First-principles data

Within DFT-PBE, Mg2Pt (I4/mcm, #140) is found to have a magnetic moment of 0.00 μB per atom.

Within rev-vdW-DF2, TiCl2 (P-3m1, #164) is found to have a magnetic moment of 0.00 μB per atom.

Within vdW-DF-cx, KCaBiI6 (C2, #5) is found to have a magnetic moment of 0.00 μB per atom.

Within DFT-r2SCAN, LiSn (Fd-3m, #227) is found to have a magnetic moment of 0.00 μB per atom.